Computed values

Calculations on a Si_Zn (q = 0) center (4-fold site) in Al4SiSr2Zn3 (P-4m2, No. 115) (30-atom supercell, referenced to the pure elements) with r²SCAN yield a formation energy of 0.2 eV.
Calculations on a N_B center in BRu (P-6m2, No. 187) (x_N = 25%) with BEEF-vdW yield an electronic DOS in a window of about ±0.4 eV centered on the Fermi energy of 0.444 states/eV per atom.
Calculations on the (010) CuHgIS surface (Pna2_1, No. 33) (12.5-Å-thick slab) with r²SCAN yield a computed band gap of 1.2 eV.
Calculations on CsRbAu2 (Amm2) with r²SCAN yield a computed Eg^dir of 0.361 eV.